[r2SCAN] F on O's site in amorphous InGaZnO4 of low density (5.24 g/cm³), mean over sites (remark: a learned potential made the glass; not checked against measurements; some of its traps are shallow in r2SCAN, and may ionise in a larger cell): transition level below conduction band (+1/-1) = -0.65 eV
[r2SCAN] rock-salt TiN (Fm-3m), P migration by the vacancy mechanism, path: the lowest for long-range travel, on N's site, paired with a vacancy of N (remark: a rival form or path lies close; not checked against measurements): migration volume (positive if pressure raises the barrier) = 6.6 Å³, slope of the migration barrier with tensile biaxial strain in the (001) plane (minimum over orientations) = -280 meV/%, slope of the migration barrier with tensile biaxial strain in the (001) plane (maximum over orientations) = -146 meV/%, slope of the migration barrier with tensile strain under uniaxial stress along [100] (minimum over orientations) = -115 meV/%, slope of the migration barrier with tensile strain under uniaxial stress along [100] (maximum over orientations) = -5 meV/%
[r2SCAN] glassy Ga2O3, Ga atom (bonded to 4 O; 2.48 Å from the defect) at interstitial H (charge -1; as a hydroxyl; nearest metals Ga at 2.5 Å, Ga at 2.5 Å, Ga at 2.8 Å, Ga at 3.0 Å and Ga at 3.0 Å) (remark: not checked against measurements; a learned potential made the glass; metals trap two of the electrons, and in HSE06 such forms are almost never as stable as charge +1; includes a lasting rearrangement of the glass; without the cell's charged background, about 0.2 eV higher per unit of positive charge; with the core hole its sign may differ): initial-state Ga 1s binding-energy shift (relative to its element's mean in the defect-free film) = 0.38 eV, initial-state Ga 1s binding-energy shift (relative to the same atom without the defect) = 0.04 eV
[r2SCAN] amorphous In-Ga-Zn-O (In:Ga:Zn = 1:1:2), In atom (bonded to 5 O; 3.90 Å from the defect) at interstitial H (charge +1; as a hydroxyl; nearest metals Zn at 2.5 Å, Zn at 2.6 Å, In at 2.7 Å, In at 2.8 Å and Ga at 2.9 Å) (remark: not checked against measurements; a learned potential made the glass; includes a lasting rearrangement of the glass; without the cell's charged background, about 0.2 eV higher per unit of positive charge; with the core hole its sign may differ): initial-state In 1s binding-energy shift (relative to its element's mean in the defect-free film) = 0.04 eV, initial-state In 1s binding-energy shift (relative to the same atom without the defect) = 0.15 eV
[r2SCAN+rVV10] amorphous SiO2 surface with 4.1 OH groups per nm², band of the C-C stretch of CH bonded to two C (mixed with the bend of CH bonded to two C; the highest in wavenumber of 4 such; 2 modes per cell) at the reacting site after the step O-H* + SiPh(OMe)3 → O-SiPh(OMe)2* + MeOH, slab model with a cell area of 1.5 nm² (remark: one small patch, and a learned potential made the glass; the product may have lower forms): mean length of the stretching bonds = 1.394 Å, Cartesian force constant between the bond's two atoms (along the bond) = 31.9 eV/Å², share of the named motion in the band = 59 %
[optB88-vdW//r2SCAN+rVV10] OH-terminated amorphous Al2O3 (7.2 OH nm⁻²), reaction [C5H9O2]* + Mo(CO)6 → [C5H9O2]Mo(CO)5* + CO at a full inhibitor layer of pivalic acid (bound by tBuCOOH + OH* → C5H9O2* + H2O; 3.6 per nm²), less one molecule per cell,, 1.11 nm² periodic slab model (remark: not checked against measurements; one patch of a glass that a learned potential made; the slab has a lower form): transition-state energy (relative to the separated reactants) = 0.99 eV, activation barrier (from the adsorbed state) = 1.69 eV, reaction energy (from the separated reactants to the adsorbed products) = 0.50 eV, reaction energy (from the separated reactants to the separated products) = 0.96 eV
[rev-vdW-DF2] Al(CH3)Cl2(ads) → Al(CH3)Cl(ads) + Cl(ads) on RhAl(110) with mixed Al/Rh termination (remark: this method puts whole depositions too far uphill): reaction energy (each species adsorbed separately) = -0.07 eV
[RPBE-D3//r2SCAN+rVV10] O3 adsorbed on bare monoclinic HfO2(-111), coverage 0.76 per nm², intact: adsorption energy (negative if bound) = -0.53 eV